Sn3Ge2S2Se8 (P-3m1), bismuth atom occupying a sulfur lattice site, substituted fraction x = 1/6
functional: rVV10
lattice constant a: 3.929 Å
lattice constant c: 27.92 Å
mean distance from the doped site to its 3 nearest neighbours: 3.094 Å
change in volume per atom: 0.420 %

Mg2Nb2O7 (C2/m), (110) face, t_film = 5.2 Å
functional: DFT-LDA
electron affinity: 4.10 eV

In3PSb2 (P3m1), neutral indium antisite on the phosphorus site (site 1 of 2), supercell size: 36 atoms
functional: r2SCAN meta-GGA
mean outward shift of the defect site's first shell of neighbours: 0.151 Å
largest shift of a host atom: 0.253 Å

Ir4Pt2Al3Co3 (I4/mmm)
functional: PET-OMat-S (machine-learned potential)
bulk modulus: 213 GPa

In3GaAl3N7 (Cm)
functional: optPBE-vdW
remark: doubtful
hole mass (harmonic mean over directions): 0.870 m_e

SrMgPd4Sn2 (R-3m), (11-20) face, t_film = 6.8 Å
functional: r²SCAN+D3(BJ)-ATM
remark: doubtful
density of states within about 0.2 eV of the Fermi level: 0.413 states/eV per atom

avogadrite (KBF4), (100) face, t_film = 13.0 Å
functional: HSE06 hybrid DFT
mean distance to the nearest neighbour: 1.616 Å
distance between the film's outermost nuclei: 11.94 Å
shortest distance between two atoms: 1.384 Å

AgInSn3 (C2/m)
functional: HISS
density of states within about 0.2 eV of the Fermi level: 0.397 states/eV per atom

teepleite (Na2H4BO4Cl), selenium atom occupying a chlorine lattice site, substituted fraction x = 1/4
functional: r2SCAN meta-GGA
computed widest gap near the Fermi level: 4.654 eV
computed gap between filled and empty levels: 0.000 eV

GaAl4PAs4 (Cm)
functional: rSCAN
computed band gap: 1.75 eV

Zr4ZnSb (P4/mcc)
functional: SG4
remark: doubtful: it includes the strain energy of another functional's geometry
formation energy: -0.41 eV per atom

NbOBr2, Sb substituting for Nb in a sheet, 1 in 8
functional: HISS+SOC
computed widest gap near the Fermi level: 1.549 eV
computed gap between filled and empty levels: 1.549 eV